MACE-MPA-0+D3(BJ) (machine-learned potential) gives monoclinic GeCu₂O₄ in C2/c, No. 15 (+1.2% uniaxial strain along [100]) a ΔE vs. the undeformed cell of 0.949 meV/atom and a tension-positive uniaxial stress of 2.300 GPa.

SevenNet-0 (machine-learned potential) predicts that rhombohedral Lu₂AsTe in R3m, No. 160 has a softest optical mode frequency at q = 0 (negative if unstable) of 73.62 cm⁻¹.

GGA-PBEsol gives LaYRhGe in Amm2 a mean density of states in a window of roughly ±0.2 eV centred on EF of 0.733 states/eV per atom, a ⟨vF⟩ of 2.979 10⁵ m/s, an isotropic shear modulus μ (Hill approximation) of 32.57 GPa, a polycrystalline Young's modulus (Hill) of 86.44 GPa, a ħω_p (directional average) of 2.878 eV and a (ρλ)_avg over directions of 18.87 10⁻¹⁶ Ω m².

r²SCAN+D3(BJ) predicts that triclinic HgHBr in P1, No. 1 (on the lattice of HgHI) has a softest optical mode frequency at q = 0 (negative if unstable) of -61.36 cm⁻¹.

HLE16 predicts that orthorhombic Al₅As₃Se₃ in Pmm2, No. 25 (remark: doubtful) has a direction-averaged hole mass mh (harmonic mean) of 1.500 m₀.

PET-MAD-S 1.6+D3(BJ) (machine-learned potential) gives trigonal HfSnSe₄ in P-3m1, No. 164 (1 + 1 superlattice) an atomic volume of 25.8 A^3/atom.

MACE-MPA-0+D3(BJ) (machine-learned potential) predicts that orthorhombic MgZnGeO₄ in Cmc2₁, No. 36 (remark: doubtful: the cell and its end members may not have kept one structure) has an energy relative to the composition-weighted average of Mg₂GeO₄ and Zn₂GeO₄ in their Cmc21 forms of -2.190 meV/atom.

SOGGA predicts that YVO4 in I41/amd has a ΔHf of -3.06 eV per atom.

HSE12s gives monoclinic NbSn₂PtTe₈ in P2/m, No. 10 a mean density of states in a window of roughly ±0.4 eV centred on EF of 0.399 states/eV per atom.

GGA-PBEsol predicts that tetragonal NiAg₂In in I4/mmm, No. 139 (on the lattice of AuAg2In) (remark: doubtful) has a ⟨vF⟩ of 7.355 10⁵ m/s.

HSE predicts that FrInSe2 in R-3m has an atomic volume of 31.3 A^3/atom.

LDA predicts that tetragonal Na₂LiGaI₄ in I4/mmm, No. 139 has an elastic Debye temperature θD of 174.4 K.

r²SCAN predicts that orthorhombic Ag₂S₃ in Fdd2, No. 43 has a unit cell dimension a of 12.29 Å, a cell parameter along the b axis of 16.59 Å, a c-axis length of 4.636 Å, a density ρ of 4.385 g cm⁻³ and an average nearest-neighbour interatomic distance of 2.237 Å.

LDA gives RaTiO3 in Pm-3m an atomic volume of 12.8 A^3/atom.

r²SCAN gives rhombohedral Mg₃ZnSi₂S₈ in R-3m, No. 166 a ΔHf of -1.07 eV per atom.

GGA-PBEsol predicts that hexagonal BeZn₂STe₂ in P6₃mc, No. 186 (+3% biaxial strain in the (11-20) plane, other dimensions held) has a theoretical minimum direct band gap of 0.283 eV.